First-principles data

We ran LAK on Co2Li9Ba (P6/mmm) and found that its DOS near E_F (about ±0.4 eV) is 0.385 states/eV per atom, its spin polarisation in the vicinity of the Fermi level is -39.85 % and its largest atomic spin magnetic moment is 1.995 μ_B.
We ran PBE on GeSi5N8 (Pm) (+0.8% uniaxial strain along [100]) and found that its volume is 11.0 A^3/atom.
When CoCuZn4Hg4 (Cmm2) (-3.6% uniaxial strain along [100], other dimensions held) is calculated with PBE, the mean nearest-neighbor separation is 2.488 Å, the minimum first-shell coordination distance d_min of Cu is 2.415 Å and the distance from copper to the furthest atom in its first coordination sphere is 2.752 Å.
We ran PBE on Co3FeLu2 (P63/mmc) and found that its net magnetization is 0.78 μ_B/atom.
When RuOsB4 (Pmm2) (+2% (001) biaxial strain) is calculated with r2SCAN, the calculated energy band gap is 0.00 eV.
We ran r2SCAN+D3(BJ) on Sn2CGe (P3m1) and found that its enthalpy of formation is 0.64 eV atom⁻¹.
In the lab, C (Fd-3m) shows a shear modulus of 535 GPa (diamond), a Young's modulus of 1100 GPa (diamond, bulk), a C11 of 1079 GPa (diamond, single crystal, 298 K), a C12 of 125 GPa (diamond, single crystal, 298 K, adiabatic) and a C44 of 577 GPa (diamond, 293 K). When diamond (C) is calculated with PBEsol, the polycrystalline shear modulus in the Voigt-Reuss-Hill approximation is 528.6 GPa, the Hill-averaged Young's modulus is 1139 GPa, the elastic tensor component C11 is 1069 GPa, the elastic tensor component C12 is 139.0 GPa and the elastic tensor component C44 is 575.9 GPa.
When SnGeSiSe6 (P2) is calculated with PBEsol, the hole conductivity effective mass (directional harmonic mean) is 0.250 m₀.